Compound	Space group	System	Theory	min. optical phonon freq. at Γ (imag. as negative) [cm⁻¹]
MgBe$_2$ZnS$_4$	P$\bar{4}$2m	biaxially strained by -1% in the (001) plane	PBEsol	112.4